DFT-LDA run on a 6-layer stack of WSe2 in AbA BcB CaC BcB CaC AbA stacking, sites lettered from the bottom, anions in capitals (remark: not checked against measurements) finished: spacing between the facing atomic planes of layers 1 and 2 (from the bottom) = 3.076 Å, spacing between the facing atomic planes of layers 2 and 3 (from the bottom) = 3.085 Å, spacing between the facing atomic planes of layers 3 and 4 (from the bottom) = 3.089 Å, spacing between the facing atomic planes of layers 4 and 5 (from the bottom) = 3.087 Å, spacing between the facing atomic planes of layers 5 and 6 (from the bottom) = 3.077 Å
rev-vdW-DF2 run on a 6-layer stack of MoS2 in AbA BcB CaC BcB CaC AbA stacking, sites lettered from the bottom, anions in capitals (remark: not checked against measurements) finished: spacing between the facing atomic planes of layers 1 and 2 (from the bottom) = 3.016 Å, spacing between the facing atomic planes of layers 2 and 3 (from the bottom) = 3.015 Å, spacing between the facing atomic planes of layers 3 and 4 (from the bottom) = 3.016 Å, spacing between the facing atomic planes of layers 4 and 5 (from the bottom) = 3.016 Å, spacing between the facing atomic planes of layers 5 and 6 (from the bottom) = 3.016 Å
rev-vdW-DF2 run on 6-layer stack of BN in Ab Bc Ca Ab Ca Ab stacking, stacking sequence read from the bottom up, capital letters denote anions (remark: not checked against measurements) finished: spacing between the facing atomic planes of layers 1 and 2 (from the bottom) = 3.272 Å, spacing between the facing atomic planes of layers 2 and 3 (from the bottom) = 3.261 Å, spacing between the facing atomic planes of layers 3 and 4 (from the bottom) = 3.260 Å, spacing between the facing atomic planes of layers 4 and 5 (from the bottom) = 3.258 Å, spacing between the facing atomic planes of layers 5 and 6 (from the bottom) = 3.269 Å
r2SCAN+rVV10 run on 4L GaSe (AbbA/BccB/CbbC/BccB), stacking sequence read from the bottom up, capital letters denote anions finished: spacing between the facing atomic planes of layers 1 and 2 (from the bottom) = 3.306 Å, spacing between the facing atomic planes of layers 2 and 3 (from the bottom) = 3.324 Å, spacing between the facing atomic planes of layers 3 and 4 (from the bottom) = 3.322 Å